[DFT-HSE06] c-In2O3, F–C defect pair (F_O–C_O), charge 0, spin 1/2, about C1 symmetry, nucleus: In with 4 O at 2.11 to 2.23 Å and 1 C at 2.17 Å, 2.17 Å from the atom with the most spin (remark: this charge is never the stable one; the isotropic part lacks core polarization): smallest-magnitude principal value of the ¹¹⁵In hyperfine tensor = 42.5 MHz, principal ¹¹⁵In hyperfine coupling constant of intermediate magnitude = 44.6 MHz, largest-magnitude principal value of the ¹¹⁵In hyperfine tensor = 100 MHz
[DFT-HSE06] monoclinic HfO2, Zr–In defect pair (Zr_Hf–In_Hf), charge +1, spin 1, about C1 symmetry, nucleus: In with 6 O at 2.08 to 2.33 Å, part of the defect, 2.2 Å from the atom with the most spin (remark: the isotropic part lacks core polarization): smallest-magnitude principal value of the ¹¹⁵In hyperfine tensor = -103 MHz, principal ¹¹⁵In hyperfine coupling constant of intermediate magnitude = -107 MHz, largest-magnitude principal value of the ¹¹⁵In hyperfine tensor = -108 MHz
[DFT-HSE06] InP, In antisite on the P site, charge +1, spin 3/2, about Td symmetry, nucleus: In with 3 P at 2.54 Å and 1 In at 2.84 Å, 2.84 Å from the atom with the most spin, mean of 4 alike (remark: the isotropic part lacks core polarization): smallest-magnitude principal value of the ¹¹⁵In hyperfine tensor = 72.2 MHz, principal ¹¹⁵In hyperfine coupling constant of intermediate magnitude = 72.2 MHz, largest-magnitude principal value of the ¹¹⁵In hyperfine tensor = 176 MHz
[DFT-HSE06] GaInO4Zn (P2/m, #10), substitutional Au on the Ga site, Ga and Zn ordered in rows, charge -1, spin 1/2, about Cs symmetry, nucleus: In with 6 O at 2.15 to 2.22 Å, 3.64 Å from the atom with the most spin, mean of 2 alike (remark: the isotropic part lacks core polarization): smallest-magnitude principal value of the ¹¹⁵In hyperfine tensor = -3.14 MHz, principal ¹¹⁵In hyperfine coupling constant of intermediate magnitude = -4.87 MHz, largest-magnitude principal value of the ¹¹⁵In hyperfine tensor = -4.95 MHz